First-principles data

1. IrSi [Pnma], substitutional Si on the Ir sublattice paired with a single Ir vacancy: PBEsol + transition-state theory with r2SCAN vibrations (remark: the same calculation in r2SCAN missed its lab check on diffusion in compounds; the perfect crystal would probably distort at 0 K; a lower path may exist; the crystal distorts easily, so it may depend on the cell) log₁₀ of the defect's own diffusivity parallel to b (cm²/s, not multiplied by defect concentration) at 300 °C -25.0
2. the aqueous cleavage of the Si-N bond of Si(OH)3-NH2 (a cluster model of silicon nitride) by NH2O⁻, 3 further explicit waters, etchant at 1 mol/L, an alternative to the lowest path found, associative path: PBE0-D3(BJ)/SMD//B3LYP-D4 (remark: this method missed its lab check; ωB97M-V's Si-N barriers are far below those from measured etch rates) free energy of activation ΔG_act (25 °C, max. rise from reactants or any prior minimum) 60.9 kJ mol⁻¹
3. wurtzite ZnO alloyed with Li and B at 8.33% and 8.33% of the cation sites, respectively, stress-free, one quasi-random Zn40Li4B4O48 cell: HSE06 hybrid DFT (remark: not checked against measurements) thickness coupling coefficient kt² 9.1 %
4. gas-phase reaction Al(CH3CH(CH3)O)Cl2 → Al(CH3)Cl2 + CH3CHO: ωB97M(2)//PBE0-D3(BJ) (remark: not checked against measurements) enthalpy of reaction at 298 K 157.2 kJ mol⁻¹
5. bare CoSi₂(111) slab whose topmost trilayer is Si–Co–Si, surface Si atom (bonded to 3 Co and Si, and to Cl and Ti of the adsorbate; level with the adsorbate-free surface's top heavy atom) beside reacted TiCl4 (split into Cl3Ti (on Co and Si) and Cl (on Co and Si)), coverage 0.91 per nm²: PBEsol ΔSCF on r2SCAN+rVV10 geometries (remark: its lab check passed, but had no case like this; other products may be lower) Si 2p3/2 binding energy (referenced to the Fermi level, calibrated to one measured line) 99.76 eV, Si 2p3/2 CLS relative to the substrate component 0.19 eV
6. NiSi [Pnma], W diffusing by the vacancy mechanism, on Ni's site, paired with a vacancy of Ni, axes b < a < c: PBEsol on r2SCAN geometries (remark: the same calculation in r2SCAN missed its lab check) Q at fixed vacancy concentration 1.90 eV
7. O₂ dissociation (O₂* → 2 O*) on Ru(101̄5) with 5.9 preadsorbed C₂H₅ per nm², 1.35 nm² cell: r2SCAN+rVV10//rev-vdW-DF2 (remark: the same calculation in rev-vdW-DF2 missed its lab check on clean surfaces' barriers; the layer rearranges into a lower form than its reference; the layer has a lower arrangement that the search missed; the layer rearranges into a higher form than its reference, and a lower one may exist; the search may have missed a lower arrangement of the layer) transition-state energy relative to the separately adsorbed products 3.76 eV
8. Rh [Fm3̄m], substrate-free layer, 0.76 nm thick, parallel to the (100) plane, 4 atomic layers, with 6.9 H atoms/nm² adsorbed in an ordered layer on the top face: r2SCAN meta-GGA (remark: magnetic here, unlike the bulk, perhaps spuriously) adsorption height of H relative to the highest film atom 1.12 Å, shortest H(ads)–Rh interatomic distance 1.75 Å
9. amorphous form of InGaZnO₄, O atom (bonded to 1 In, 1 Ga and 1 Zn; 2.93 Å from the defect) at interstitial H (charge +1; as a hydroxyl; nearest metals In at 2.5 Å, Ga at 2.6 Å, Ga at 2.7 Å, Zn at 2.7 Å and In at 3.0 Å): LAK on r2SCAN geometries (remark: such values missed their lab check; a learned potential made the glass) ¹⁷O QCC (C_Q) -4.55 MHz
10. O₂/Co(0001), clean surface, coverage 1.19 per nm², reacted: split into 2 × O (on Co), 1 O-O bond opened: r2SCAN+rVV10 (remark: this method missed its lab check; other products may be lower) ΔE_ads, reactive, from the gas phase (exothermic < 0) -5.58 eV
11. amorphous SiO2 with 4.1 OH per nm², band of the rock of CH3 bonded to Si (mixed with the antisymmetric Si-C stretch of CH3 bonded to Si; the 2nd highest in wavenumber of 3 such; 2 modes per cell) at the reacting site after the step O-H* + SiMe3Cl → O-SiMe3* + HCl, 1.5 nm² cell: rev-vdW-DF2 (remark: such values missed their lab check in r2SCAN+rVV10; one small patch, and a learned potential made the glass; the product may have lower forms) harmonic freq. (intensity-weighted avg.) 744 cm⁻¹
12. gaseous Co(CO)3, name: tricarbonylcobalt: ωB97M-V without VV10//ωB97X-D3(BJ) (remark: not checked against measurements) rotationally averaged electronic polarisability in the static limit 11.6 Å^3